1. Pd₄ZnAl₃ (space group P4/mmm): r²SCAN net spin moment 0.00 μ_B/atom
2. Sr₂Mg₂CrH₈ (space group R3̄m): r2SCAN+rVV10 net spin moment 0.00 μ_B/atom
3. Cu2WO4 (space group Fd-3m): GGA-PBEsol net spin moment 0.00 μ_B/atom
4. LiY₂MgSn₂Bi₂ (space group P4̄m2): r²SCAN net spin moment 0.00 μ_B/atom